First-principles data

Ta2PdS6 (space group C2/m), holes by HSE06 + spin-orbit coupling → Seebeck coefficient at 900 K and a carrier concentration of 1e+18 cm⁻³ 38 μV/K, Seebeck coefficient at 900 K and a carrier concentration of 1e+19 cm⁻³ 81 μV/K, Seebeck coefficient at 900 K and a carrier concentration of 1e+20 cm⁻³ 180 μV/K, Seebeck coefficient at 900 K and a carrier concentration of 1e+21 cm⁻³ 36 μV/K
TlAs2O6 (space group P-31m, trigonal), electrons by HSE06 + spin-orbit coupling → Seebeck coefficient at 300 K and a carrier concentration of 1e+18 cm⁻³ -338 μV/K, Seebeck coefficient at 300 K and a carrier concentration of 1e+19 cm⁻³ -156 μV/K, Seebeck coefficient at 300 K and a carrier concentration of 1e+20 cm⁻³ -44 μV/K
BiMgO2F (space group P4mm, tetragonal) by r2SCAN → no 2.039, refractive index for light polarized along the c axis 1.758
La2Hf2O7 (space group Cmc21, orthorhombic) by r2SCAN (remark: signs depend on the cell's orientation) → nonlinear optical coefficient d33 0.94 pm/V, nonlinear optical coefficient d32 -0.44 pm/V, nonlinear optical coefficient d31 -0.32 pm/V